{"formula": "Ca3DyAlTi3O12", "sg": "No. 7", "xc": "B3LYP", "remark": "4f levels left out", "computed band-gap energy (incl. SOC) [eV]": 4.67}